When tantalum molybdenum sulfide (Ta4MoS8) [P63/mmc, #194] is calculated with r2SCAN meta-GGA, the magnetization M is 0.00 Bohr magnetons per atom.

We ran r2SCAN meta-GGA on the Ba-Sr-In compound Ba4SrIn5 [P4/mmm, #123] and found that its magnetization M is 0.00 Bohr magnetons per atom.

We ran r2SCAN meta-GGA on copper zinc tungsten oxide (CuZn2WO6) [P21/c, #14] and found that its magnetization M is 0.00 Bohr magnetons per atom.

When Co25Al4 [I-43m] is calculated with r2SCAN meta-GGA, the magnetization M is 1.48 Bohr magnetons per atom.

When francium potassium gadolinium bromide (Fr2KGdBr6) [Fm-3m, #225] is calculated with r2SCAN+rVV10, the magnetization M is 0.70 Bohr magnetons per atom.

When the Nb-Co-Al compound Nb2CoAl3 [P63/mmc, #194] is calculated with r2SCAN meta-GGA, the magnetization M is 0.00 Bohr magnetons per atom.

When potassium cerium bismuth selenide (K3CeBi2Se6) [C2/m, #12] is calculated with r2SCAN+rVV10, the magnetization M is 0.08 Bohr magnetons per atom.

When lead nickel protactinium sulfide (Pb2NiPaS5) [Cmc21, #36] is calculated with r2SCAN meta-GGA, the magnetization M is 0.00 Bohr magnetons per atom.

When potassium lithium osmium bromide (KLiOsBr6) [P-31c, #163] is calculated with r2SCAN+rVV10, the magnetization M is 0.22 Bohr magnetons per atom.

When the Sr-Y-In compound SrY2In2 [P4/mbm, #127] is calculated with r2SCAN meta-GGA, the magnetization M is 0.24 Bohr magnetons per atom.

We ran r2SCAN meta-GGA on As3C3Cr4Ta2 [C2/c, #15] and found that its magnetization M is 0.00 Bohr magnetons per atom.

We ran r2SCAN meta-GGA on lithium calcium ruthenium oxide (LiCa2RuO6) [P21/c, #14] and found that its magnetization M is 0.10 Bohr magnetons per atom.

We ran r2SCAN meta-GGA on nickel rhodium tin boride (Ni2Rh4Sn2B) [I4/mmm, #139] and found that its magnetization M is 0.11 Bohr magnetons per atom.

We ran r2SCAN meta-GGA on HfMn4Sn [F-43m] and found that its magnetization M is 0.00 Bohr magnetons per atom.

When rubidium copper mercury chloride (Rb3CuHg2Cl9) [P-3m1, #164] is calculated with r2SCAN+rVV10, the magnetization M is 0.00 Bohr magnetons per atom.

We ran r2SCAN+U on 4H-strontium manganite [P63/mmc, #194] and found that its magnetization M is 0.00 Bohr magnetons per atom.

We ran r2SCAN+U on rubidium copper mercury fluoride (Rb4CuHg3F12) [I4/mmm, #139] and found that its magnetization M is 0.05 Bohr magnetons per atom.

When manganese copper zinc nitride (Mn4CuZnN2) [Amm2, #38] is calculated with r2SCAN meta-GGA, the magnetization M is 0.00 Bohr magnetons per atom.

When the Fe-Co-Ir compound FeCoIr2 [I4/mmm, #139] is calculated with r2SCAN meta-GGA, the magnetization M is 0.00 Bohr magnetons per atom.

We ran r2SCAN+rVV10 on Ag3Br6Cl2Os [C2/m, #12] and found that its magnetization M is 0.00 Bohr magnetons per atom.

We ran r2SCAN+U on lanthanum iron aluminum oxide (La2FeAlO6) [R-3, #148] and found that its magnetization M is 0.00 Bohr magnetons per atom.

We ran r2SCAN meta-GGA on the Nb-V-Sn compound NbV5Sn2 [P-4m2, #115] and found that its magnetization M is 0.00 Bohr magnetons per atom.

When rubidium europium zinc selenide (RbEuZnSe3) [Cmcm, #63] is calculated with r2SCAN+rVV10, the magnetization M is 0.00 Bohr magnetons per atom.

We ran r2SCAN meta-GGA on scandium platinum selenide (Sc6PtSe2) [P-62m, #189] and found that its magnetization M is 0.11 Bohr magnetons per atom.